{"formula": "amorphous Si-Mg-O-N (cation ratio Si:Mg = 62:38, N/(N+O) = 0.07)", "xc": "a learned potential", "density [g/cm3]": 2.565, "atomic density (N) [atoms/nm³]": 76.99, "mean coordination of the cations": 4.291}
{"formula": "amorphous LaZrSiOx (La:Zr:Si = 57:24:19)", "xc": "r²SCAN+rVV10", "remark": "a learned potential made the glass", "density [g/cm3]": 5.529, "Young's modulus of elasticity [GPa]": 88.4, "average cation coordination": 6.31, "mean bond length [Å]": 2.306, "per-atom formation energy [eV atom⁻¹]": -3.61}